Formula  Space group  Theory  Result
LaAu2Sn2  I4/mmm, #139  r2SCAN  gold electric field gradient (V_zz) -17.8 ×10²¹ V/m²; (V_xx − V_yy)/V_zz at the Au site 0.00
Sr3CaGa  P42/mnm, #136  r2SCAN  calcium electric field gradient (V_zz) 1.88 ×10²¹ V/m²; (V_xx − V_yy)/V_zz at the Ca site 0.93; absolute value of the nuclear quadrupole coupling constant of calcium 1.86 MHz; maximum calcium nuclear quadrupole resonance (NQR) frequency 0.361 MHz; gallium electric field gradient (V_zz) 3.35 ×10²¹ V/m²; (V_xx − V_yy)/V_zz at the Ga site 0.58
Rh2PtZn8  Immm  r2SCAN  platinum electric field gradient (V_zz) 7.04 ×10²¹ V/m²; (V_xx − V_yy)/V_zz at the Pt site 0.94
Tl6MoBr12  P-1, #2  r2SCAN+rVV10  molybdenum electric field gradient (V_zz) 8.34 ×10²¹ V/m²; (V_xx − V_yy)/V_zz at the Mo site 0.74; absolute value of the nuclear quadrupole coupling constant of molybdenum 4.44 MHz; maximum molybdenum nuclear quadrupole resonance (NQR) frequency 1.23 MHz